Calculated properties

According to rev-vdW-DF2, a Si<sub>Ga</sub> center (5-fold site) in orthorhombic Ga<sub>3</sub>NiPt<sub>4</sub>La<sub>2</sub> in C222, #21 (substituted fraction x = 1/9) (remark: doubtful: it includes the strain energy of another functional's geometry) has a substitution energy of -0.52 eV.
At the r²SCAN+SOC level, a Zr<sub>Ba</sub> center in orthorhombic In<sub>2</sub>Ag<sub>2</sub>Ba in Cmme, #67 (substituted fraction x = 1/6) (remark: doubtful: it includes the strain energy of another functional's geometry) shows a substitution energy of 2.49 eV.
At the WC level, a Ga<sub>Au</sub> center (8-fold site) in monoclinic Ag<sub>2</sub>Au<sub>9</sub>Sr<sub>3</sub> in C2/m, #12 (substituted fraction x = 1/18) (remark: doubtful: it includes the strain energy of another functional's geometry) shows a substitution energy of -0.41 eV.
At the PET-OMat-S (machine-learned potential) level, a Ge<sub>C</sub> center (next to 3 Mo and 1 Ta) in trigonal MoTaSiC<sub>3</sub> in P3m1, #156 (substituted fraction x = 1/12) shows a substitution energy of 0.92 eV.
According to DFT (r2SCAN), an Al<sub>Sn</sub> center in cubic Bi<sub>2</sub>SnHg in Fm-3m, #225 (substituted fraction x = 1/8) (remark: doubtful) has a substitution energy of -0.36 eV.
At the DFT (PBEsol) level, a Sb<sub>Sn</sub> center (5-fold site) in orthorhombic Sn<sub>2</sub>Rh<sub>2</sub>Sr in Cmme, #67 (substituted fraction x = 1/12) shows a substitution energy of -0.26 eV.
According to DFT (r2SCAN), a Sr<sub>Ca</sub> center in ilmenite-type calcium tin oxide (substituted fraction x = 1/6) has a substitution energy of 0.39 eV.
According to hybrid DFT (HSE06), a Zn<sub>Si</sub> center in tetragonal Ni<sub>2</sub>MoSi<sub>2</sub> in P4/mbm, #127 (substituted fraction x = 1/12) has a substitution energy of 1.30 eV.
At the DFT (r2SCAN) level, a F<sub>N</sub> center in orthorhombic Zr<sub>6</sub>Hf<sub>3</sub>N in Cmc2<sub>1</sub>, #36 (substituted fraction x = 1/4) shows a substitution energy of -0.03 eV.
According to DFT (PBEsol), La substituting for Sr in SrYZn2Ga2 in C2/m (1 in 4) has a substitution energy of -0.21 eV.
According to DFT (LDA), an Al<sub>Ga</sub> center (site 6 of 6) in monoclinic Ga<sub>6</sub>NP<sub>2</sub>As<sub>3</sub> in Pm, #6 (substituted fraction x = 1/12) has a substitution energy of -0.35 eV.
At the PET-MAD-S 1.6 (machine-learned potential) level, a Pb<sub>In</sub> center in orthorhombic In<sub>2</sub>Pt<sub>8</sub>P in Cmmm, #65 (substituted fraction x = 1/6) shows a substitution energy of 1.39 eV.
According to r²SCAN+SOC, a Pt<sub>Ir</sub> center in cubic IrCa<sub>6</sub>Sr<sub>2</sub> in Fm-3m, #225 (substituted fraction x = 1/4) (remark: doubtful: it includes the strain energy of another functional's geometry) has a substitution energy of -1.19 eV.
At the hybrid DFT (HSE06) level, Pb substituting for In (site 2 of 4) in In4Ga3P3Sb4 in P1 (1 in 8) (remark: doubtful: it includes the strain energy of another functional's geometry) shows a substitution energy of 1.31 eV.
According to SevenNet-0 (machine-learned potential), Ba substituting for Rb in Rb2PdI6 in Fm-3m (1 in 8) (remark: doubtful) has a substitution energy of -2.35 eV.
According to r²SCAN+rVV10, an In<sub>Fe</sub> center in monoclinic ZrFeBr<sub>6</sub> in C2/m, #12 (substituted fraction x = 1/4) (remark: doubtful: it includes the strain energy of another functional's geometry) has a substitution energy of 0.09 eV.
At the DFT (r2SCAN) level, a Se<sub>N</sub> center (6-fold site) in orthorhombic TiCaN<sub>2</sub> in Pmmn, #59 (substituted fraction x = 1/16) shows a substitution energy of 0.58 eV.
At the DFT (PBEsol) level, a Ge<sub>Al</sub> center (next to 6 Al, 2 Pt and 6 Rh) in monoclinic Al<sub>6</sub>PtRh<sub>5</sub> in C2/m, #12 (substituted fraction x = 1/18) shows a substitution energy of 1.62 eV.
According to hybrid DFT (HSE06), a Sb<sub>Te</sub> center (site 3 of 3) in monoclinic ZnCd<sub>4</sub>Se<sub>2</sub>Te<sub>3</sub> in C2, #5 (substituted fraction x = 1/9) (remark: doubtful: it includes the strain energy of another functional's geometry) has a substitution energy of 1.93 eV.
According to DFT (PBEsol), an Al<sub>Fe</sub> center in tetragonal NiPtFe<sub>2</sub> in I4/mmm, #139 (substituted fraction x = 1/16) (remark: doubtful) has a substitution energy of -1.34 eV.
At the PET-MAD-S 1.6 (machine-learned potential) level, a P<sub>Ge</sub> center (site 3 of 5) in monoclinic Ge<sub>5</sub>Si<sub>2</sub>C in Pm, #6 (substituted fraction x = 1/20) shows a substitution energy of 1.01 eV.
According to DFT (LDA), a Bi<sub>Sn</sub> center (site 3 of 3) in monoclinic Sn<sub>4</sub>S<sub>4</sub>Se<sub>3</sub>Te in Cm, #8 (substituted fraction x = 1/8) has a substitution energy of 0.87 eV.
At the rMS-RPBEl level, a Br<sub>C</sub> center in B1 zirconium monocarbide (substituted fraction x = 1/16) (remark: doubtful: it includes the strain energy of another functional's geometry) shows a substitution energy of 2.16 eV.
At the SevenNet-l3i5 (machine-learned potential) level, a Cr<sub>Fe</sub> center in orthorhombic CuFeGe<sub>4</sub> in Fmmm, #69 (substituted fraction x = 1/4) shows a substitution energy of 0.24 eV.
At the HSE06+D3(BJ) level, a P<sub>S</sub> center in monoclinic KN<sub>2</sub>O<sub>2</sub>SF<sub>5</sub> in P2<sub>1</sub>/m, #11 (substituted fraction x = 1/4) shows a substitution energy of -4.42 eV.
At the SCAN+rVV10 level, a Mg<sub>In</sub> center (next to 4 P) in orthorhombic Ga<sub>3</sub>In<sub>5</sub>P<sub>6</sub>Sb<sub>2</sub> in Fmm2, #42 (substituted fraction x = 1/10) (remark: doubtful: it includes the strain energy of another functional's geometry) shows a substitution energy of -0.23 eV.
At the SG4 level, In substituting for Cd (site 2 of 3) in CdZnTe2 in C2 (1 in 9) (remark: doubtful) shows a substitution energy of 0.99 eV.
According to DFT (PBEsol), a Cu<sub>Cd</sub> center in rhombohedral Zn<sub>4</sub>Cd<sub>3</sub>Se<sub>7</sub> in R3, #146 (substituted fraction x = 1/6) has a substitution energy of 1.43 eV.
According to DFT (r2SCAN), a C<sub>P</sub> center (site 3 of 3) in monoclinic Al<sub>4</sub>InP<sub>3</sub>Sb<sub>2</sub> in Cm, #8 (substituted fraction x = 1/9) has a substitution energy of 2.17 eV.
According to PET-OMat-S (machine-learned potential), a Te<sub>As</sub> center in monoclinic Ga<sub>6</sub>P<sub>4</sub>AsSb in Pm, #6 (substituted fraction x = 1/4) has a substitution energy of 0.39 eV.
At the DFT (PBEsol) level, a Cu<sub>Mn</sub> center (site 1 of 4) in cubic manganese metal (Mn) in I-43m, #217 (substituted fraction x = 1/29) (remark: doubtful) shows a substitution energy of 0.46 eV.
At the PET-OMat-S (machine-learned potential) level, a Pd<sub>Ni</sub> center in tetragonal NiZrHf<sub>2</sub> in P4/mmm, #123 (substituted fraction x = 1/8) shows a substitution energy of -0.46 eV.